{"compound": "HfO2", "space_group": "Pca21", "system": "La on Hf's site next to Ta on Hf's site, charge +1, spin 1/2, about C1 symmetry, nucleus: Hf with 7 O at 2.03 to 2.28 Å, 4.0 Å from the atom with the most spin", "method": "PBEsol on HSE06 geometries", "remark": "a lower, rearranged state exists; the electron may be partly the host's own", "net unpaired spin inside the atomic Voronoi polyhedron [electrons]": 0.007}
{"compound": "corundum (Al₂O₃)", "system": "Irᵢ, charge +2, spin 1/2, about Ci symmetry, nucleus: Ir with 6 O at 2.03 to 2.22 Å and 2 Al at 2.29 Å, part of the defect and with the most spin", "method": "PBEsol on HSE06 geometries", "net unpaired spin inside the atomic Voronoi polyhedron [electrons]": 0.612}
{"compound": "4H-SiC", "space_group": "#186", "system": "C_Si–Cl_C pair, 4H polytype, charge 0, spin 1/2, on the hexagonal site of C and the quasi-cubic site of Si, about Cs symmetry, nucleus: Si with 4 C at 1.88 to 1.89 Å, 2.65 Å from the atom with the most spin", "method": "DD-PBE0 on HSE06 geometries", "net unpaired spin inside the atomic Voronoi polyhedron [electrons]": 0.055}
{"compound": "wurtzite GaN", "space_group": "#186", "system": "Os_Ga, charge 0, spin 1/2, about Cs symmetry, nucleus: Os with 4 N at 1.98 to 2.07 Å, part of the defect and with the most spin", "method": "PBEsol on HSE06 geometries", "net unpaired spin inside the atomic Voronoi polyhedron [electrons]": 0.518}
{"compound": "β-Si₃N₄", "space_group": "#176", "system": "Si_N–Si_N pair, charge -1, spin 1/2, on the N site with 3 Si at a mean 1.73 Å and the N site with 3 Si at a mean 1.73 Å, about C1 symmetry, nucleus: Si with 3 N at 1.75 to 1.81 Å and 1 Si at 2.17 Å, with the most spin", "method": "r2SCAN on HSE06 geometries", "remark": "this charge is never the stable one", "net unpaired spin inside the atomic Voronoi polyhedron [electrons]": 0.242}
{"compound": "cubic Y₂O₃", "space_group": "#206", "system": "Si_Y–V_O pair, charge +2, spin 1/2, on the Y site with 6 O at a mean 2.28 Å, about C1 symmetry, nucleus: Y with 5 O at 2.19 to 2.46 Å, with the most spin", "method": "HSE", "net unpaired spin inside the atomic Voronoi polyhedron [electrons]": 0.233, "local s-channel spin population (PAW-sphere projection) [electrons]": 0.017, "site-projected net spin of p character (PAW sphere) [electrons]": 0.043, "atomic d spin population ρd (PAW sphere) [electrons]": 0.056, "f-electron spin density integrated over the atomic PAW sphere [electrons]": 0.003}
{"compound": "C", "space_group": "Fd-3m", "system": "Cd on C's site, charge +1, spin 3/2, about Td symmetry, nucleus: C with 4 C at 1.52 to 1.54 Å, 3.66 Å from the atom with the most spin, mean of 12 alike", "method": "r2SCAN on HSE06 geometries", "net unpaired spin inside the atomic Voronoi polyhedron [electrons]": 0.011}
{"compound": "zinc-blende GaP", "system": "O_P–Te_P pair, charge +1, spin 1/2, about C1 symmetry, nucleus: Ga with 4 P at 2.36 Å, 3.87 Å from the atom with the most spin, the lower in isotropic coupling's size of 2 such", "method": "DD-PBE0 on HSE06 geometries", "remark": "this charge is never the stable one", "net unpaired spin inside the atomic Voronoi polyhedron [electrons]": 0.021}
{"compound": "monoclinic ZrO₂", "system": "Pt_Zr, charge +2, spin 1, about C1 symmetry, nucleus: Zr with 7 O at 2.05 to 2.28 Å, 3.72 Å from the atom with the most spin", "method": "PBEsol on HSE06 geometries", "remark": "a lower, rearranged state exists", "net unpaired spin inside the atomic Voronoi polyhedron [electrons]": 0.001}
{"compound": "A-type La₂O₃", "system": "Si_La–V_O pair, charge +2, spin 1/2, on the O site with 6 La at a mean 2.73 Å, about Cs symmetry, nucleus: La with 6 O at 2.32 to 2.70 Å, 4.14 Å from the atom with the most spin, mean of 2 alike", "method": "HSE", "net unpaired spin inside the atomic Voronoi polyhedron [electrons]": 0.099, "local s-channel spin population (PAW-sphere projection) [electrons]": 0.002, "site-projected net spin of p character (PAW sphere) [electrons]": 0.007, "atomic d spin population ρd (PAW sphere) [electrons]": 0.013, "f-electron spin density integrated over the atomic PAW sphere [electrons]": 0.005}
{"compound": "rock-salt MgO", "system": "Au_Mg, charge +2, spin 1/2, about D4h symmetry, nucleus: Au with 6 O at 2.02 to 2.21 Å, part of the defect and with the most spin", "method": "HSE", "net unpaired spin inside the atomic Voronoi polyhedron [electrons]": 0.383, "local s-channel spin population (PAW-sphere projection) [electrons]": -0.003, "site-projected net spin of p character (PAW sphere) [electrons]": -0.014, "atomic d spin population ρd (PAW sphere) [electrons]": 0.389}
{"compound": "ordered Hf₀.₅Zr₀.₅O₂", "space_group": "#7", "system": "Ta_Hf, polar orthorhombic phase, Hf and Zr in alternate (001) planes, charge -2, spin 1/2, about C1 symmetry, nucleus: Zr with 7 O at 2.04 to 2.25 Å, 3.4 Å from the atom with the most spin", "method": "HSE", "remark": "this charge is never the stable one", "net unpaired spin inside the atomic Voronoi polyhedron [electrons]": 0.013, "local s-channel spin population (PAW-sphere projection) [electrons]": 0.003, "atomic d spin population ρd (PAW sphere) [electrons]": 0.010}
{"compound": "zinc-blende GaAs", "space_group": "F-43m", "system": "O on As's site next to Te on As's site, charge +1, spin 1/2, about C1 symmetry, nucleus: Te with 4 Ga at 2.67 to 2.74 Å, part of the defect, 4.58 Å from the atom with the most spin", "method": "PBEsol on HSE06 geometries", "remark": "this charge is never the stable one", "net unpaired spin inside the atomic Voronoi polyhedron [electrons]": 0.012}
{"compound": "diamond cubic Si", "space_group": "#227", "system": "Pt_Si–Se_Si pair, charge +1, spin 1/2, about C1 symmetry, nucleus: Si with 1 Pt at 2.32 Å and 3 Si at 2.33 to 2.41 Å, 2.32 Å from the atom with the most spin", "method": "r2SCAN on HSE06 geometries", "remark": "sensitive to the k-mesh", "net unpaired spin inside the atomic Voronoi polyhedron [electrons]": 0.095}
{"compound": "zinc-blende SiGe", "space_group": "F-43m", "system": "Ni on Si's site, an ordered alloy, charge -2, spin 1, about C3v symmetry, nucleus: Si with 4 Ge at 2.37 to 2.41 Å, 3.84 Å from the atom with the most spin, mean of 3 alike", "method": "r2SCAN on HSE06 geometries", "net unpaired spin inside the atomic Voronoi polyhedron [electrons]": 0.019}
{"compound": "HfSiO₄", "space_group": "#141", "system": "Co_Hf, charge -3, spin 1, about C2v symmetry, nucleus: Si with 4 O at 1.59 to 1.64 Å, 3.77 Å from the atom with the most spin, mean of 2 alike", "method": "r2SCAN on HSE06 geometries", "net unpaired spin inside the atomic Voronoi polyhedron [electrons]": 0.000}